Simulation summary

Task: estimate the PBEsol result for MgAg2Sc (Fm-3m) (lattice fixed to that of ScAg2Al).
Answer: density of states within about 0.2 eV of the Fermi level 0.624 states/eV per atom and mean Fermi velocity 5.402 10⁵ m/s

Q: What does r²SCAN give for NbZr2HfN4 (P-6m2) (remark: without LO-TO splitting)?
A: The top optical phonon is 653 cm-1.